Compound  Space group  Case  Functional  Calculated VBM–CBM gap [eV]
O1 Se2 Tl6  P-3m1, trigonal  -  r2SCAN0  1.73
Nb1 Se5 W1  P2_1/m, monoclinic  +2.4% biaxial strain in the (100) plane  r2SCAN+rVV10  0.00
K2 N2 Ti1  P-3m1, trigonal  -  r2SCAN+SOC  0.00
epsilon-Co3N  -  spins ferromagnetic  WC  0.00
C1 Se2  P6_3/mmc, hexagonal  -  vdW-DF-C09  0.00
Ge1 Pt1 Si1 V1  P4mm, tetragonal  on the lattice of PtNiGeSi  DFT (r2SCAN)  0.00
Co1 Mo2  I4/mcm, tetragonal  -  hybrid DFT (HSE06)  0.00
Al7 As7 In1 P1  Cm, monoclinic  -  GLLB-SC  2.35